Calculated properties

compound & symmetry & theory & formation energy from the elements [eV per atom] \\
\hline
Ca$_2$CdPt$_4$Ge$_3$ & No. 115 & LDA & -0.75 \\